DFT results

Calculations on a ruthenium-on-hafnium substitution in monoclinic hafnium oxide [P2_1/c] (spin-polarized, total moment 2 μB at charge state +2 and 3 μB at charge state +1) with r2SCAN (remark: a lower electronic state was found; the host also self-traps holes; from an extrapolated curve; such barriers missed their lab check, and real ones can be far lower) yield a classical h⁺ capture barrier (CCD curve crossing, q_initial = +1) of 0.24 eV and a ΔEb for h⁺ capture (Marcus), initial charge state +1 of 0.25 eV.